Simulation summary

LDA run on Cs2KInF4 [Cm] (remark: doubtful: it includes the strain energy of another functional's geometry) finished: mixing energy relative to Cs3InF4 and K3InF4 in the R3m structure = 28.27 meV per atom